Relaxed structures from a DFT study of a regular Al-O bond near the interface of orthorhombic HfO2(100) on amorphous Al2O3

They can include metastable forms and reference structures, such as a clean host or a free molecule. Learned potentials proposed many of the starting structures, and made any amorphous part.

A reaction's end (Al54H2Hf50O181), relaxed in HSE06:
287
Lattice="11.2608 0 0 0.0512 11.2991 0 0 0 24.4026" pbc="T T T"
O 7.089 3.938 0.034
O 6.188 1.575 0.099
O 3.6 8.141 0.119
O 7.451 8.687 0.125
O 4.485 10.725 0.093
O 1.371 3.385 0.177
O 4.677 4.468 0.244
O 8.583 6.093 0.166
O 10.039 10.033 0.369
O 8.965 2.179 0.508
O 11.087 6.448 0.534
O 1.817 10.944 0.522
Hf 6.41 11.041 0.923
Hf 1.916 1.646 1.124
Hf 8.832 4.235 1.135
Hf 4.138 6.362 1.054
Hf 11.067 8.316 1.208
Hf 1.073 5.064 1.421
Hf 9.852 0.618 1.543
Hf 5.536 3.024 1.462
Hf 7.526 7.198 1.497
Hf 3.253 9.694 1.465
O 3.778 1.809 1.821
O 8.152 10.908 1.962
O 10.604 4.04 2.077
O 1.549 8.557 2.065
O 5.911 6.169 2.231
O 9.437 7.91 2.407
O 0.444 1.156 2.483
O 2.815 5.638 2.523
O 5.103 10.186 2.457
O 7.311 3.415 2.55
O 6.064 1.217 2.693
O 3.872 7.978 2.725
O 1.644 3.399 2.774
O 8.349 5.658 2.787
O 10.564 10.244 2.837
O 0.418 6.372 3.121
O 7.11 8.521 3.115
O 2.675 10.902 3.126
O 9.396 1.763 3.219
O 4.902 3.938 3.225
Hf 4.357 0.65 3.703
Hf 8.796 9.634 3.678
Hf 11.125 2.899 3.759
Hf 6.594 5.124 3.847
Hf 2.134 7.413 3.772
Hf 7.555 1.85 4.066
Hf 3.086 4.09 4.104
Hf 9.867 6.361 4.064
Hf 5.337 8.637 4.081
Hf 0.829 10.874 4.089
O 3.202 2.031 4.622
O 0.983 8.842 4.642
O 7.728 11.083 4.624
O 9.993 4.332 4.661
O 5.471 6.604 4.701
O 0.188 1.316 5.116
O 2.444 5.84 5.124
O 9.215 8.109 5.072
O 4.711 10.388 5.106
O 6.947 3.556 5.176
O 5.817 1.321 5.356
O 1.337 3.566 5.383
O 8.1 5.837 5.372
O 3.582 8.117 5.359
O 10.368 10.363 5.405
O 8.835 2.057 5.822
O 4.355 4.315 5.836
O 11.105 6.579 5.804
O 6.618 8.855 5.814
O 2.112 11.082 5.829
Hf 1.981 1.817 6.377
Hf 8.751 4.098 6.389
Hf 4.259 6.37 6.39
Hf 11.002 8.627 6.368
Hf 6.529 10.89 6.367
Hf 9.988 0.651 6.702
Hf 5.512 2.9 6.731
Hf 1.004 5.162 6.707
Hf 7.769 7.425 6.71
Hf 3.289 9.695 6.718
O 3.803 1.749 7.283
O 10.571 4.011 7.29
O 6.098 6.262 7.251
O 1.574 8.576 7.27
O 8.329 10.822 7.295
O 0.511 1.158 7.721
O 2.781 5.684 7.705
O 9.544 7.964 7.736
O 7.291 3.438 7.752
O 5.085 10.218 7.778
O 6.162 1.192 8.024
O 1.647 3.425 8.019
O 8.451 5.692 7.995
O 3.946 7.962 7.972
O 10.674 10.201 7.983
O 0.443 6.305 8.431
O 9.426 1.79 8.472
O 4.945 4.02 8.471
O 7.216 8.549 8.46
O 2.745 10.799 8.486
Hf 4.41 0.643 9.022
Hf 11.112 2.901 9.019
Hf 6.67 5.152 9.003
Hf 2.165 7.417 8.972
Hf 8.898 9.719 9.029
Hf 3.124 4.065 9.331
Hf 9.911 6.384 9.342
Hf 0.878 10.822 9.278
Hf 7.631 1.891 9.396
Hf 5.418 8.652 9.36
O 5.498 6.602 9.803
O 3.224 2.024 9.896
O 0.993 8.822 9.88
O 10.034 4.351 9.951
O 7.746 11.158 9.954
O 2.511 5.807 10.23
O 0.223 1.247 10.285
O 7.064 3.618 10.348
O 9.298 8.124 10.365
O 4.804 10.404 10.48
O 8.123 5.87 10.622
O 3.619 8.138 10.612
O 10.332 10.413 10.58
O 5.751 1.416 10.72
O 1.368 3.542 10.701
O 4.454 4.302 11.13
O 11.165 6.622 11.107
O 6.71 8.916 11.076
O 8.892 2.076 11.155
O 2.163 10.967 11.152
Hf 1.901 1.651 11.47
Hf 4.269 6.357 11.512
Hf 11.071 8.725 11.608
Hf 8.709 4.158 11.669
Hf 6.577 10.944 11.684
Hf 0.981 5.177 11.946
Hf 7.881 7.462 11.924
Hf 10.034 0.642 12.134
Hf 3.47 9.659 12.068
Hf 5.355 2.867 12.188
O 6.033 6.651 12.405
O 10.524 4.175 12.611
O 1.638 8.549 12.642
O 3.449 2.004 12.696
O 2.763 5.78 12.707
O 8.455 10.683 12.653
O 0.438 1.676 12.903
O 7.093 3.68 12.996
O 9.63 8.128 13.015
O 11.122 10.308 13.047
O 6.474 1.21 13.186
O 8.568 5.87 13.332
O 3.981 7.851 13.314
O 5.264 10.254 13.259
H 0.73 6.434 13.429
O 9.375 1.982 13.788
Al 2.291 7.133 13.829
O 7.344 8.286 13.78
Al 10.924 2.994 13.919
O 2.856 10.395 13.886
O 1.372 3.919 13.963
Al 5.697 7.59 13.969
Al 8.622 9.537 14.04
Al 1.205 9.833 14.133
Al 7.734 2.509 14.216
Al 2.846 2.822 14.177
O 4.385 3.689 14.185
Al 9.581 7.118 14.592
Al 6.252 0.271 14.722
Al 7.521 5.431 14.715
O 5.812 5.944 14.819
Al 4.194 9.897 14.984
Al 4.32 5.085 15.208
O 1.557 8.262 15.153
O 7.677 10.515 15.211
O 2.663 5.843 15.293
O 9.804 8.912 15.338
O 2.223 1.934 15.448
O 8.032 3.907 15.39
O 11.066 6.414 15.355
H 0.427 7.188 15.365
O 6.862 1.723 15.5
Al 0.892 4.934 15.488
O 5.253 8.46 15.458
O 10.732 3.77 15.591
O 0.69 10.797 15.599
O 8.451 6.511 15.802
O 4.977 11.273 15.807
Al 1.543 0.79 16.477
O 3.159 9.835 16.462
Al 10.834 9.79 16.502
Al 9.276 3.839 16.656
Al 2.151 8.526 16.87
Al 8.081 10.209 16.904
O 4.303 4.775 16.957
Al 6.009 8.066 17.021
Al 7.216 1.925 17.163
O 8.969 2.214 17.329
O 1.179 5.08 17.296
O 7.718 8.558 17.358
O 9.698 10.757 17.397
O 6.439 6.394 17.527
Al 4.253 10.917 17.464
Al 2.867 5.593 17.584
O 7.181 0.23 17.731
O 0.374 1.3 17.729
Al 8.393 6.776 17.658
O 0.629 9.007 17.701
O 2.702 0.578 17.82
O 3.039 7.319 17.756
O 6.338 3.142 17.933
Al 5.801 4.769 17.933
O 5.217 9.348 17.904
O 8.885 4.975 17.967
Al 9.976 1.063 18.263
O 10.185 7.054 18.283
Al 0.147 5.785 18.576
O 4.959 0.222 19.017
Al 1.567 1.063 19.13
Al 11.228 8.258 19.254
Al 6.817 0.073 19.435
O 3.082 5.329 19.366
O 1.157 6.943 19.456
Al 4.925 9.203 19.602
O 1.633 2.824 19.714
O 5.748 4.876 19.697
O 7.887 6.736 19.712
O 10.136 2.079 19.784
O 10.757 4.694 19.783
Al 2.993 7.227 19.778
O 3.148 9.161 19.832
O 8.745 0.162 19.915
Al 8.954 5.091 19.934
O 4.911 7.463 19.886
O 0.474 11.094 19.922
O 9.733 8.84 20.119
O 4.385 2.776 20.324
O 8.035 3.659 20.313
Al 3.008 3.84 20.257
Al 6.209 6.409 20.317
O 6.376 9.948 20.343
Al 4.347 1.033 20.435
O 6.754 1.569 20.372
Al 0.052 3.172 20.403
O 2.663 0.539 20.499
Al 6.203 3.317 20.455
Al 8.539 1.95 20.617
Al 10.178 10.509 20.634
Al 1.986 10.189 20.727
O 0.763 8.884 20.945
Al 8.815 7.637 21.113
O 9.24 5.953 21.557
O 2.968 7.152 21.802
O 4.93 0.274 21.949
O 2.484 4.261 21.942
O 7.686 8.664 22.036
O 0.195 2.736 22.112
O 6.34 6.225 22.062
Al 6.265 10.252 22.088
O 6.154 3.485 22.271
O 8.679 2.035 22.393
O 0.436 6.303 22.439
Al 0.244 8.059 22.388
O 2.717 10.06 22.409
O 10.225 10.524 22.385
O 5.236 8.858 22.541
Al 2.096 5.866 22.645
Al 3.535 8.52 22.797
Al 1.757 2.959 22.914
O 9.803 7.946 22.897
Al 3.594 0.122 23.112
Al 6.526 7.747 23.092
Al 9.992 5.976 23.273
O 2.712 1.596 23.407
Al 7.224 2.475 23.35
Al 10.126 2.455 23.405
Al 6.01 4.952 23.384
Al 8.794 9.538 23.381
O 7.381 10.832 23.361
O 9.984 4.208 23.766
O 0.802 8.892 23.805
Al 0.246 10.633 23.782
O 11.106 1.085 24.206
O 5.894 6.655 24.324
O 2.421 5.811 24.364
